DFT results

Task: estimate the r2SCAN meta-GGA result for Ga4W (Im-3m, No. 229).
Answer: formation energy per atom -0.09 eV/atom

Q: What does optB86b-vdW give for BaBi4Te4Se3 (P-3m1)?
A: The formation energy per atom is -0.58 eV/atom.

Task: estimate the r2SCAN meta-GGA result for Zr3Ca2Li5N7 (R3m, No. 160).
Answer: formation energy per atom -1.28 eV/atom

Task: estimate the r2SCAN+D4 result for chlorine cyanide (CNCl) (R3m, No. 160).
Answer: formation energy per atom 0.32 eV/atom